NF3 adsorbed on a free monolayer of WSe2, coverage 0.66 per nm², intact by ωB97M-V//r2SCAN+rVV10 (remark: not checked against measurements) => adsorption energy, defined as E(adsorbate/surface) − E(surface) − E(free adsorbate) -0.19 eV
H₂O(ads) → OH(ads) + H(ads) on Ru(101̄5) with 1.2 nm⁻² of preadsorbed 2,4-dimethylpentadienyl, 1.69 nm² cell, dmpd: 2,4-dimethylpentadienyl by optB88-vdW//rev-vdW-DF2 (remark: the same calculation in rev-vdW-DF2 missed its lab check on clean surfaces' barriers; the clean surface's cell may differ in width) => ΔETS relative to the clean surface (gas-phase reference for both) 0.09 eV
anatase TiO₂(101) after fluorination to 10.3 F nm⁻², reaction Ti* + F* + H(Me2amd)(g) → Ti(Me2amd)* + HF(g) (Me2amd = N,N'-dimethylacetamidinate) at a top Ti atom (originally bonded to 4 O and 2 F), 1.16 nm² supercell by rev-vdW-DF2//r2SCAN+rVV10 (remark: not checked against measurements) => ligand-uptake reaction energy 0.28 eV
4H-SiC (P63mc), C on Si's site next to interstitial C, 4H polytype, charge +1, spin 1/2, on the quasi-cubic site of Si, about Cs symmetry, nucleus: Si with 4 C at 1.86 to 1.89 Å, 2.6 Å from the atom with the most spin, mean of 2 alike by DFT-HSE06 (remark: the isotropic part lacks core polarization) => isotropic ²⁹Si hyperfine parameter A_iso -53.1 MHz, anisotropic ²⁹Si hyperfine constant b (A∥ = a + 2b) -2.92 MHz
CoAl (Pm-3m), randomly placed Al vacancies, 11.8 per 100 lattice sites, or 24% of the Al sites, begun with parallel moments by r2SCAN on PBEsol geometries (remark: some moments ended antiparallel, which may not be the lowest order; not fully relaxed; this functional tends to overestimate metals' moments) => mean absolute local magnetic moment 0.37 μB, largest absolute magnetic moment on any atom 2.03 μB
cassiterite (SnO₂), aluminum at the tin position next to antimony at the tin position, charge +1, spin 1/2, about C1 symmetry, nucleus: Al with 6 O at 1.85 to 2.12 Å, part of the defect, 2.12 Å from the atom with the most spin by DFT-HSE06 (remark: the isotropic part lacks core polarization) => principal ²⁷Al hyperfine coupling of smallest magnitude -10.2 MHz, principal ²⁷Al hyperfine coupling of second-largest magnitude -12.8 MHz, largest-magnitude principal component of A(²⁷Al) -13.0 MHz
the aqueous cleavage of the Si-O bond of Si(OSiH3)2F-OSiH3 (a cluster model of SiO2) by H2SO4, 3 further explicit waters, etchant at 1 mol/L, its parts already together, associative path by r2SCAN-D4/SMD//B3LYP-D4 (remark: this method missed its lab check) => ΔG(TS3, Si–O cleavage) vs. separated reactants at 25 °C 74.7 kJ mol⁻¹
InN (0001) surface, 2×2, In adatoms, otherwise adsorbate-free, reaction N2H4(g) → N2H3* + H* (dissociative adsorption; N2H3 goes to the In rest atom and H to the In adatom) at an adatom and the nearest rest atom (bare In and bare In), 1.30 nm² supercell by r2SCAN+rVV10 (remark: its electronic state is in doubt) => transition-state interatomic distance of the N–In bond made in the reaction 2.20 Å, transition-state interatomic distance of the H–In bond made in the reaction 2.28 Å, d(N–H) at the TS (bond cleaved) 1.63 Å, minimum possible magnitude of the imaginary frequency at the saddle point 1096 cm-1
intermetallic PtAl₂ (No. 225), diffusion of interstitial fluorine, rate-limiting transition state for 3D diffusion, F adjacent to 3 Al by DFT-r2SCAN => fluorine hopping distance 1.85 Å
gas-phase protolysis MoCp2Cl2 + HI → MoCpCl2I + CpH by r2SCAN-D4//ωB97X-D3(BJ) (remark: the same calculation in ωB97M-V missed its lab check on activation energies) => enthalpy of the activated complex at 298 K relative to the separated-reactant asymptote (triplet route, elementary step 1 of 2) 82.1 kJ mol⁻¹
dissociative electron attachment to gas-phase SnF₄(NH₃) yielding F⁻ and SnF₃(NH₃) by CCSD(T)//ωB97X-D3(BJ) (remark: not checked against measurements) => thermochemical threshold at 0 K 1.59 eV
bare Ge(100), with buckled dimers (p(2×2)), N atom (bonded to 2 C and Sn, and to Ge of the surface; one of 2 alike) of intact adsorbed Sn(NMe2)4, coverage 0.78 per nm² by PBEsol ΔSCF on r2SCAN+rVV10 geometries (remark: not checked against measurements; at best metastable, as a reacted form is lower; less sure, as electrons probably drifted into a level that the hole pulls down) => ΔEB(N 1s) vs. gas-phase Sn[N(CH3)2]4 (N bonded to 2 C and Sn) 0.42 eV
rutile GeO2 (P42/mnm) with Cl on 1.04% of the O sites (7.5×10²⁰ cm⁻³), periodic array of neutral dopants, at the undoped r2SCAN lattice, no spin-orbit coupling by TASK on r2SCAN geometries (remark: the same calculation in HSE06 missed its lab check) => electron optical mass parallel to c for the rigid-band host at equal carrier concentration 0.375 m₀, in-plane (⊥ c) electron optical mass for the rigid-band host at equal carrier concentration 0.460 m₀
amorphous Mo48N12O40, melt-quenched by DFT-PBEsol (remark: a learned potential made the glass) => shortest N–N distance 2.54 Å, shortest N–O distance 2.36 Å, shortest N–Mo distance 1.88 Å, shortest O–O distance 2.34 Å, shortest O–Mo distance 1.77 Å, shortest Mo–Mo distance 2.19 Å
reaction 6 [AlH(CH3)2]2(g) + 1/2 [ScCl3]2(g) → Al3Sc(s) + 6 Al(CH3)3(g) + 3 Al(CH3)2Cl(g) + 6 H2(g) by CCSD(T) with measured sublimation enthalpies and rev-vdW-DF2's formation energy of the solid => ΔH_rxn(298 K) 3.62 eV
nickel silicide (Ni₃Si) (No. 221), vacancy-mediated migration of beryllium, Ni-site substitutional–vacancy pair, vacancy also on the Ni site by RPBE on r2SCAN geometries (remark: not checked against measurements; an upper bound; activation energies built on it missed their lab check) => barrier to long-range 3D migration 0.89 eV, energy of the highest solute–vacancy exchange transition state above the lowest-energy solute–vacancy pair 0.82 eV